First-principles data

PET-OMat-S (machine-learned potential) gives Ti6Al2PN [C2/m] a ΔEf of -0.80 eV per atom. LDA gives Cu3SbTe4 [P-43m] a ΔEf of -0.01 eV per atom. LDA predicts that BaScCoO6 [P312] (remark: doubtful: it includes the strain energy of another functional's geometry) has a ΔEf of -2.05 eV per atom. PBEsol gives Li2MgSiTe4 [I-42m] a ΔEf of -0.57 eV per atom. LDA gives ZnTiF6 (zinc hexafluorotitanate) [R-3] (remark: doubtful: it includes the strain energy of another functional's geometry) a ΔEf of -3.19 eV per atom. rMS-RPBEl predicts that Ti2FeCo [P4/mmm] (remark: doubtful: it includes the strain energy of another functional's geometry) has a ΔEf of -0.44 eV per atom. MACE-MPA-0 (machine-learned potential) gives GaRu2Sc3 [P4/mmm] a ΔEf of -0.64 eV per atom. r²SCAN predicts that CuAlS2 (copper aluminum sulfide) [R3m] has a ΔEf of -0.86 eV per atom.